Simulation summary

Crystal; Case; Functional; Remark; Isotropic ¹⁷⁷Hf hyperfine coupling a [MHz]; Axial ¹⁷⁷Hf hyperfine coupling b (A∥ = a + 2b) [MHz]
monoclinic hafnium oxide; F_O–Ba_Hf center, charge 0, spin 1/2, on the O site with 3 Hf at a mean 2.08 Å, about C1 symmetry, nucleus: Hf with 8 O at 2.04 to 2.88 Å, 2.16 Å from the atom with the most spin; HSE06 hybrid DFT; "this charge is never the stable one; the isotropic part lacks core polarization"; -9.85; -0.52